- Zr₃Ir₄ [R-3, #148], (41-50) slab: r²SCAN surface energy per unit area 2.01 J m⁻²